Simulation summary

TASK predicts that interstitial O near the interface of amorphous HfO2 on amorphous SiO2 (5.0 Å into the amorphous SiO2 from interface 1, bonded to 1 O + 1 Si at charge 0, bonded to 2 Si at charge -2) (remark: one site in one model; shallow levels aren't counted) has a stable charge state q at EF = EV (amorphous HfO₂) of 0.00 e and a most stable charge state when EF lies at the CBM of a-HfO₂ of -2 e.